First-principles data

When La2Pd3CuIn4 in P-4m2 is calculated with PET-OMAD-S (machine-learned potential), the formation energy is -0.54 eV/atom.
We ran r2SCAN meta-GGA on PtS (platinous sulfide) in P4_2/m and found that its formation energy is -0.51 eV/atom. When PtS (P42/mmc) is measured, the formation enthalpy is -20.18 kcal/mol, or -0.4375 eV/atom (298 K).
When IrAu5 in Cmmm is calculated with SevenNet-0 (machine-learned potential), the formation energy is 0.22 eV/atom.
We ran BEEF-vdW on La2Mo2C3 in C2/m and found that its formation energy is -0.25 eV/atom.
We ran r2SCAN meta-GGA on CoNi5S8 in F-43m and found that its formation energy is -0.48 eV/atom.
We ran PET-OMat-S (machine-learned potential) on SrCrS2 in P4/nmm and found that its formation energy is -1.22 eV/atom.
We ran r2SCAN meta-GGA on Ta3CoBi in P2_1/m and found that its formation energy is 0.18 eV/atom.
We ran r2SCAN meta-GGA on Li2ZnSiTe4 in I-4 and found that its formation energy is -0.64 eV/atom.
We ran DFT-LDA on SnTaPt2Se8 in P2/m (remark: doubtful: it includes the strain energy of another functional's geometry) and found that its formation energy is -0.40 eV/atom.
When Co5Cu2Al7 in P4/mmm is calculated with DFT-LDA (remark: doubtful: it includes the strain energy of another functional's geometry), the formation energy is -0.56 eV/atom.
When BeTl2GeTe4 in I-42m (I-42m ordering, 33% unlike pairs) is calculated with PET-MAD-S 1.6 (machine-learned potential), the formation energy is -0.28 eV/atom.
We ran HSE06+D3(BJ) on W5Se2 in I4/mmm and found that its formation energy is 0.08 eV/atom.
We ran r2SCAN meta-GGA on Cu2GaVS4 in I-4 and found that its formation energy is -0.76 eV/atom.
We ran AM05 on Ag3In5 in Pmmm and found that its formation energy is 0.02 eV/atom.
We ran DFT-LDA on CrPt2 in Cm (remark: doubtful: it includes the strain energy of another functional's geometry) and found that its formation energy is -0.03 eV/atom.
We ran MACE-MPA-0 (machine-learned potential) on SrAg3 in P6_3/mmc and found that its formation energy is -0.22 eV/atom.